At the ωB97X-D3(BJ) level, gaseous Ge(OEt)4⁺ (doublet, cation of: tetraethoxygermane) shows a ZPE correction of 7.650 eV. According to LAK, Nb2B3 (space group Cmcm) (remark: not checked against measurements) has an areal ballistic conductance for transport normal to the (001) plane of 0.805 ×10¹⁵ S/m², an areal ballistic conductance for transport normal to the (100) plane of 0.717 ×10¹⁵ S/m², an areal ballistic conductance for transport normal to the (010) plane of 0.556 ×10¹⁵ S/m², an areal ballistic conductance for transport normal to the (110) plane of 0.714 ×10¹⁵ S/m², an areal ballistic conductance for transport normal to the (101) plane of 0.734 ×10¹⁵ S/m² and an areal ballistic conductance for transport normal to the (011) plane of 0.802 ×10¹⁵ S/m². According to rev-vdW-DF2//r2SCAN+rVV10, the reaction Al(C2H5)* + 2 F* → Al vacancy + AlF2(C2H5)(g) at a top Al atom (originally bonded to 2 O and 2 F) on a-Al2O3 surface, F surface density 7.2 nm⁻² (surface area of 1.11 nm² per cell) (remark: not checked against measurements; one patch of a glass that a learned potential made; the surface is metastable, as it has a lower form) has an energy change on desorption of the etch product of 2.68 eV. At the ωB97X-D3(BJ) level, gaseous MoEtCl4 (name: tetrachloro(ethyl)molybdenum) shows a maximum Cl–Mo–Cl valence angle of 163 °. According to transition-state theory on optB88-vdW//r2SCAN+rVV10, the reaction MoO2Cl2 → MoO2Cl* + Cl* at a full inhibitor layer of 3-hexyne (bound by hexyne → C6H9* + ½ H2; 2.7 per nm²), less one molecule per cell, on clean (111) surface of copper (1.48 nm² slab cell, gas phase at 10 Pa) (remark: not checked against measurements; from a constrained structure, not a true saddle; the inhibitors move aside, over an unknown barrier; with estimated vibrations) has a log k_b (base 10, backward reaction, s⁻¹) at 400 °C of 11.1 and a log10 of the forward rate per site in s⁻¹ at 400 °C, ignoring the reverse reaction of 4.2. At the r2SCAN level, amorphous Ru50Ta50 with one Ta atom replaced by Y (site average) (remark: a learned potential made the glass) shows a q_Bader(Y) of 1.47 e, an atoms-in-molecules (AIM) volume of Y of 13.2 Å³, a magnetic moment on Y of 0.0 μB and a separation of the yttrium atom from its closest neighbor of 2.73 Å. According to transition-state theory on ωB97M-V//r2SCAN+rVV10 with a CCSD(T) cluster correction, the reaction GeH4(g) + Cl* → GeH3* + HCl(g) (exchange with a surface group; the two bonds swap partners) at a surface Ge atom on chlorine-terminated Ge(110) surface (A = 1.36 nm² per surface cell) (remark: not checked against measurements; includes the strain of a crowded layer) has a log10(rate/s⁻¹) per free site from the gas at 1 Torr, 300 °C of -19.4, a log10(rate/s⁻¹) per free site from the gas at 1 Torr, 400 °C of -16.1, a log10(rate/s⁻¹) per free site from the gas at 1 Torr, 500 °C of -13.6, a log10[k(300 °C)/s⁻¹], starting from the adsorbed state of -12.5 and a log10[k(400 °C)/s⁻¹], starting from the adsorbed state of -9.1. According to r2SCAN+rVV10, the etch step (*Si)SiCl3 + HCl(g) → *SiH + SiCl4(g) (HCl breaking the last Si-Si back bond; once the site has reacted with 2 HCl) on Si0.5Ge0.5(100)-(2×1), with one Cl on each dimer atom (1.22 nm² cell) (remark: includes the strain of a crowded layer; one random arrangement of the alloy) has a ZPE correction to the activation energy from the adsorbed state of -0.08 eV, a ZPE correction to E_TS (referenced to separated reactants) of -0.05 eV, a ZPE correction to E_ads before reaction of 0.03 eV and a ZPE correction to the reaction energy (separated reactants → separated products) of 0.05 eV. According to r2SCAN, interstitial F at the Σ5 (310)[001] symmetric tilt grain boundary in CsCl-type RuAl (one solute atom per 0.84 nm²) (remark: not checked against measurements) has a most negative segregation energy from an interstitial site in bulk RuAl (negative if segregation is favoured) of -2.64 eV. According to r2SCAN-D4/SMD//B3LYP-D4, Si-H scission by HF2⁻ (aq., SiH(GeH3)2-H cluster for SiGe) (associative attack at 1 molar etchant, with 3 more water molecules included explicitly) (remark: this method missed its lab check) has a ΔG of the reactant complex vs. separated reactants (25 °C) of 30.0 kJ mol⁻¹, a ΔG of TS1 for Si-F bond formation at 25 °C with respect to the separate reactants of 57.8 kJ mol⁻¹, a G(adduct intermediate) − G(separated reactants) at 25 °C of 54.8 kJ mol⁻¹, a G(TS2) − G(separated reactants) for the Si–H bond-breaking and H-transfer step at 25 °C of 69.5 kJ mol⁻¹ and a Gibbs energy ΔG of the post-reactive complex relative to the reactants at infinite separation (25 °C) of -40.8 kJ mol⁻¹. At the CCSD(T)//PBE0-D3(BJ) level, the gas-phase reaction BiH3 + H2O → BiH2(OH) + H2 (remark: not checked against measurements) shows a reaction enthalpy at 298 K of 26.7 kJ mol⁻¹. At the PBE0-D3(BJ) level, the gas-phase reaction TiCp(OMe)3 + NH3 → Ti(NH2)(OMe)3 + CpH (remark: not checked against measurements; the barrier from the reactants' complex may be much higher) shows an enthalpy of activation, ΔH‡, at T = 298 K for a single step, with separated reactants as the zero of enthalpy of 106.6 kJ mol⁻¹ and a single-step activation entropy from isolated reactants at T = 298 K, p = 1 bar of -140 J/(mol K).